Computed values

ZnPb3Te4 (space group P-43m) / PBEsol / formation energy from the elements -0.12 eV atom⁻¹
MgGa2 (space group C2/c) / PBEsol / formation energy from the elements -0.10 eV atom⁻¹ [experiment: MgGa2 (phase not stated): formation enthalpy = -27.72 kJ/mol, or -0.09575 eV/atom (derived from measured fusion and liquid mixing enthalpies, fusion and mixing calorimetry)]
ZrTi2W (space group P4/mmm) / PET-OMat-S (machine-learned potential) / formation energy from the elements 0.05 eV atom⁻¹
Sr2CuGe (space group R3m) / SevenNet-0 (machine-learned potential) / formation energy from the elements -0.43 eV atom⁻¹
AsP3 (space group P-3m1) / r2SCAN (remark: doubtful: it includes the strain energy of another functional's geometry) / formation energy from the elements 0.05 eV atom⁻¹
Ca3GeO (space group Imma) / LDA / formation energy from the elements -1.73 eV atom⁻¹
Ba2Pt2Zn (space group R-3m) / SevenNet-0 (machine-learned potential) / formation energy from the elements -0.77 eV atom⁻¹
Li2CuRh3S6 (space group R-3) / PBEsol / formation energy from the elements -0.70 eV atom⁻¹